DFT results

* elementary step SiC* → C* + Si* on CoAl(110) (Al/Co-terminated): RPBE//rev-vdW-DF2 intrinsic activation energy of the surface step, from the adsorbed reactant 0.41 eV
* HCN* dissociation to CH* + N* at the (111) surface of copper: RPBE//rev-vdW-DF2 (remark: the reactant is unbound in this method, so this means little) intrinsic activation energy of the surface step, from the adsorbed reactant 2.62 eV
* CH2NH* fragmentation step giving CH2* + NH* on an IrAl(110) slab with an Al/Ir mixed termination: optB88-vdW//rev-vdW-DF2 (remark: the same calculation in rev-vdW-DF2 missed its lab check) intrinsic activation energy of the surface step, from the adsorbed reactant 0.91 eV, ETS − E(gas-phase reactant) -0.68 eV
* reaction MoH(Cp)* → MoH* + (Cp)* on Si-terminated hexagonal MoSi2(10-11): RPBE//rev-vdW-DF2 (remark: the saddle has no imaginary mode on a rigid slab) intrinsic activation energy of the surface step, from the adsorbed reactant 2.70 eV
* surface reaction Ta(NH)F5(ads) → Ta(HF)NF4(ads) on N-terminated ε-TaN(10-11): rev-vdW-DF2 (remark: this method missed its lab check; a lower path, on which other bonds change too, may exist; the barrier may be far too high, as the path may not begin at the reactant's lowest pose; only an estimate, as no saddle converged) intrinsic activation energy of the surface step, from the adsorbed reactant 2.10 eV
* the reaction Al(N(CH3)2)(CH3)* → Al(CH3)* + N(CH3)2* on Mo(111): optB88-vdW//rev-vdW-DF2 (remark: the same calculation in rev-vdW-DF2 missed its lab check) intrinsic activation energy of the surface step, from the adsorbed reactant 0.46 eV
* reaction Rh(cod)* → Rh* + cod* on Rh(111), cod: 1,5-cyclooctadiene: optB88-vdW//rev-vdW-DF2 (remark: the same calculation in rev-vdW-DF2 missed its lab check; a much lower path may exist; DFT didn't follow the whole path) intrinsic activation energy of the surface step, from the adsorbed reactant 1.50 eV
* the reaction CH3CH2OH* → CH3CH2O* + H* on Ru(0001) precovered with 1.9 (EtCp) per nm², 1.59 nm² cell: optB88-vdW//rev-vdW-DF2 (remark: the same calculation in rev-vdW-DF2 missed its lab check on clean surfaces' barriers) intrinsic activation energy of the surface step, from the adsorbed reactant 0.62 eV, reverse Ea relative to isolated adsorbed products 1.36 eV